DFT results

AgYSTe (space group Pmm2, #25) / DFT-r2SCAN / mass density: 5.713 g/cm^3 / avg. NN distance r_NN: 2.670 Å / lattice parameter a: 4.426 Å / cell length b: 5.156 Å / unit-cell parameter c: 4.540 Å / average distance from the Y site to its 2 nearest neighbors: 2.622 Å
Sc2SnTe4 (space group R-3m, #166) / rev-vdW-DF2 / mass density: 5.578 g/cm^3 / avg. NN distance r_NN: 2.954 Å / lattice parameter a: 4.214 Å / unit-cell parameter c: 41.74 Å / average distance from the Sc site to its 6 nearest neighbors: 2.957 Å
KYTi2O6 (space group Amm2) / DFT-r2SCAN / mass density: 4.518 g/cm^3 / avg. NN distance r_NN: 2.018 Å / lattice parameter a: 7.711 Å / cell length b: 5.486 Å / unit-cell parameter c: 5.556 Å / average distance from the Ti site to its 6 nearest neighbors: 1.958 Å
TaSn3Se5Te3 (space group Pm) / PBE+D3(BJ) / mass density: 6.735 g/cm^3 / avg. NN distance r_NN: 2.704 Å / lattice parameter a: 7.147 Å / cell length b: 3.742 Å / unit-cell parameter c: 12.15 Å / conventional-cell β: 93.80 °
CuZnO2 (space group P4/mmm, #123) / DFT-PBEsol (remark: doubtful) / mass density: 7.098 g/cm^3
Al2YSc3O9 (space group P3m1) / DFT-r2SCAN / mass density: 4.347 g/cm^3 / avg. NN distance r_NN: 2.064 Å / lattice parameter a: 3.300 Å / average distance from the Al site to its 7 nearest neighbors: 2.135 Å
HgAu5SbO6 (space group P-31c, #163) / DFT-PBE / mass density: 11.74 g/cm^3 / avg. NN distance r_NN: 2.140 Å / lattice parameter a: 6.085 Å / unit-cell parameter c: 12.38 Å / mean first-shell distance ⟨R⟩ for the Au site: 2.224 Å
Pb2PdHgO4 (space group P4/mmm) / DFT-PBEsol / mass density: 9.180 g/cm^3 / avg. NN distance r_NN: 2.144 Å / lattice parameter a: 3.924 Å / unit-cell parameter c: 9.227 Å / average distance from the Pb site to its 8 nearest neighbors: 2.775 Å
Nb2CN (space group Fd-3m) / DFT-r2SCAN / mass density: 7.950 g/cm^3 / avg. NN distance r_NN: 2.203 Å / lattice parameter a: 8.912 Å
Au2PbCO (space group Amm2) / DFT-PBEsol (remark: doubtful) / mass density: 12.40 g/cm^3 / avg. NN distance r_NN: 2.076 Å / lattice parameter a: 10.66 Å / cell length b: 2.694 Å / unit-cell parameter c: 11.74 Å / average distance from the Pb site to its 9 nearest neighbors: 3.039 Å
Zn5Sn3Se7Te (space group Pm, #6) / rev-vdW-DF2 / mass density: 5.119 g/cm^3 / avg. NN distance r_NN: 2.508 Å / lattice parameter a: 9.148 Å / cell length b: 4.023 Å / unit-cell parameter c: 12.06 Å / conventional-cell β: 95.11 °
h-scandium mononitride / DFT-PBE / mass density: 3.604 g/cm^3 / avg. NN distance r_NN: 2.154 Å / lattice parameter a: 3.731 Å / unit-cell parameter c: 4.507 Å / average distance from the Sc site to its 4 nearest neighbors: 2.179 Å [lab value: ScN (NaCl type, Fm-3m): density 4.34 g/cm³ (298 K)]
Fe7VB4 (space group Cmm2, #35) / DFT-PBEsol / mass density: 7.739 g/cm^3 / avg. NN distance r_NN: 2.116 Å / lattice parameter a: 4.155 Å / cell length b: 7.161 Å / unit-cell parameter c: 6.995 Å / average distance from the V site to its 15 nearest neighbors: 2.465 Å
AgInO (space group Cmme, #67) / DFT-PBEsol / mass density: 7.373 g/cm^3 / avg. NN distance r_NN: 2.151 Å / lattice parameter a: 6.788 Å / cell length b: 8.679 Å / unit-cell parameter c: 3.650 Å / average distance from the Ag site to its 2 nearest neighbors: 2.104 Å
Rb4PtPdC4 (space group P-3m1) / DFT-PBEsol / mass density: 4.457 g/cm^3 / avg. NN distance r_NN: 2.155 Å / lattice parameter a: 5.339 Å / unit-cell parameter c: 10.43 Å / average distance from the Rb site to its 9 nearest neighbors: 3.367 Å
tantalum(V) oxide (space group Pmmn, #59) / DFT-PBE / mass density: 7.399 g/cm^3 / avg. NN distance r_NN: 1.923 Å / lattice parameter a: 3.870 Å / cell length b: 13.13 Å / unit-cell parameter c: 3.905 Å / d_min(Ta–any atom): 1.885 Å [lab value: Ta2O5 (α, tetragonal): density 8.37 g/cm³]
Li2GeWTe6 (space group R3, #146) / DFT-PBEsol / mass density: 6.697 g/cm^3 / avg. NN distance r_NN: 2.719 Å / lattice parameter a: 7.227 Å / unit-cell parameter c: 17.04 Å / average distance from the Te site to its 4 nearest neighbors: 2.806 Å
potassium tetrathioantimonate (space group R3c, #161) / DFT-PBE / mass density: 2.487 g/cm^3 / avg. NN distance r_NN: 2.689 Å / lattice parameter a: 11.43 Å / unit-cell parameter c: 13.00 Å / mean first-shell distance ⟨R⟩ for the S site: 2.373 Å
TiScY2O6 (space group I4/m, #87) / DFT-PBE / mass density: 5.059 g/cm^3 / avg. NN distance r_NN: 2.068 Å / lattice parameter a: 5.499 Å / unit-cell parameter c: 7.958 Å / average distance from the Y site to its 8 nearest neighbors: 2.567 Å
B-lanthanum(III) oxide / DFT-PBE / mass density: 6.399 g/cm^3 / avg. NN distance r_NN: 2.402 Å / lattice parameter a: 14.70 Å / cell length b: 3.814 Å / unit-cell parameter c: 9.207 Å / conventional-cell β: 100.6 ° [lab value: La2O3 (hexagonal, P-3m1): density 6.51 g/cm³ (X-ray)]
AlCd2AgTe4 (space group P1, #1) / DFT-r2SCAN / mass density: 5.453 g/cm^3 / avg. NN distance r_NN: 2.695 Å / lattice parameter a: 7.882 Å / cell length b: 7.885 Å / unit-cell parameter c: 9.085 Å
As2FeAlSe6 (space group R3m) / DFT-PBEsol / mass density: 4.732 g/cm^3 / avg. NN distance r_NN: 2.414 Å / lattice parameter a: 6.843 Å / unit-cell parameter c: 18.34 Å / mean first-shell distance ⟨R⟩ for the Se site: 2.469 Å
ordered CdS0.4Se0.6 (space group C2/m, #12) / DFT-PBEsol / mass density: 6.716 g/cm^3 / avg. NN distance r_NN: 2.723 Å / lattice parameter a: 13.01 Å / cell length b: 3.915 Å / unit-cell parameter c: 9.632 Å / conventional-cell β: 119.6 °
ordered AlP0.5As0.5 (space group R3m, #160) / DFT-PBEsol / mass density: 3.057 g/cm^3 / avg. NN distance r_NN: 2.395 Å